Simulation summary

V_{Al} (q = 0) (site 3 of 3) in Al3As2Ga3P4 (Pm) (24 atoms per supercell, pure elements as reference) was studied in r2SCAN, where its formation enthalpy equals 4.85 eV.

Within r2SCAN+D4, Se_{i} (q = 0) in BeSe2Zn (Cm) (32 atoms per supercell, pure elements as reference) (remark: doubtful: it includes the strain energy of another functional's geometry) is found to have a formation enthalpy of 2.53 eV.

Within OFR2, a neutral Ag vacancy (site 3 of 3) in Sc6Ag5Bi (Immm) (24-atom cell, from the pure elements) (remark: doubtful: it includes the strain energy of another functional's geometry) is found to have a formation enthalpy of 1.32 eV.

Within HSE06, a neutral Pt vacancy (12-fold site) in LaPt3B (Pm) (30-atom cell, from the pure elements) (remark: doubtful: it includes the strain energy of another functional's geometry) is found to have a formation enthalpy of 2.62 eV.

Within LDA, Ca_{Pd} (q = 0) (5-fold site) in AgCa2Pd3Sb4 (P-4m2) (30 atoms per supercell, pure elements as reference) (remark: doubtful: it includes the strain energy of another functional's geometry) is found to have a formation enthalpy of 0.45 eV.

A neutral Li-on-La antisite in LiLa2ReO6 (P21/c) (40-atom cell, from the pure elements) was studied in r2SCAN (remark: doubtful), where its formation enthalpy equals 4.15 eV.

Within rVV10, V_{Se} (q = 0) (site 4 of 4) in Pt3Se8Ta (P-3m1) (36 atoms per supercell, pure elements as reference) is found to have a formation enthalpy of 1.51 eV.

Within r2SCAN, P_{Sb} (q = 0) (next to 2 Al and 2 In) in AlIn3P2Sb2 (Amm2) (32 atoms per supercell, pure elements as reference) is found to have a formation enthalpy of -0.26 eV.

Within PBEsol, a neutral Al-on-Ga antisite (site 2 of 3) in InGa3Al2Sb6 (C2) (36-atom cell, from the pure elements) is found to have a formation enthalpy of -0.02 eV.

V_{Cu} (q = 0) in CuMnSe2Tl (I-4m2) (25 atoms per supercell, pure elements as reference) was studied in r2SCAN (remark: not the ground state), where its formation enthalpy equals 0.06 eV.

Within r2SCAN+SOC, V_{C} (q = 0) (site 2 of 4) in C7Hf2Zr5 (R-3m) (42 atoms per supercell, pure elements as reference) (remark: doubtful: it includes the strain energy of another functional's geometry) is found to have a formation enthalpy of 1.15 eV.

Mg_{La} (q = 0) (site 5 of 5) in BiLa14Mg (P4/mmm) (32 atoms per supercell, pure elements as reference) was studied in HSE06 (remark: doubtful: it includes the strain energy of another functional's geometry), where its formation enthalpy equals -0.13 eV.